First-principles data

Q: What does rev-vdW-DF2 give for WC-type ZrSe (P-6m2)?
A: The density of states within about 0.4 eV of the Fermi level is 0.204 states/eV per atom.

Task: estimate the DFT-LDA result for rock salt niobium carbide (Fm-3m).
Answer: density of states within about 0.2 eV of the Fermi level 0.362 states/eV per atom, mean Fermi velocity 8.086 10⁵ m/s, Drude plasma energy (mean over directions) 7.506 eV and resistivity times mean free path, ρλ (mean over directions) 7.128 10⁻¹⁶ Ω m²